{"compound": "near-interface oxygen vacancy in a-ZrO2/a-SiO2", "system": "at a depth of 1.3 Å in amorphous ZrO2 from interface 2, 3-fold coordinated by Zr", "method": "HSE", "remark": "one site in one model", "net magnetic moment (spin only) in charge state 0 [Bohr magnetons]": 0.00, "d(Zr–Zr), shortest across the vacancy in the 0 charge state [angstrom]": 3.11}